4-atom Pd cluster on hydroxylated α-Al2O3(0001), with 15.3 bridging OH per nm², most stable configuration found, no reaction with the surface
functional: r2SCAN+rVV10
remark: this method missed its lab check; a much lower form may have been missed; this method wrongly makes the bulk metal magnetic
excess energy per atom relative to the bulk metal: 1.99 eV